First-principles data

## MoWSe4 in P-6m2
r²SCAN+rVV10 and r²SCAN results
maximum e33 over all directions: 0.43 C/m2
highest longitudinal piezoelectric charge constant d: 2.9 pC/N
highest shear-mode piezoelectric charge coefficient: 5.9 pC/N
hydrostatic piezoelectric strain coefficient (magnitude): 0.0 pC/N
longitudinal g_max: 21.0 mV m/N
largest squared thickness coupling factor: 0.7 %

## Ni5Sr6O15 in R32
r²SCAN+U and HSE06 results
maximum e33 over all directions: 0.13 C/m2
highest longitudinal piezoelectric charge constant d: 1.1 pC/N
highest shear-mode piezoelectric charge coefficient: 3.4 pC/N
hydrostatic piezoelectric strain coefficient (magnitude): 0.0 pC/N
longitudinal g_max: 9.3 mV m/N
largest squared thickness coupling factor: 0.1 %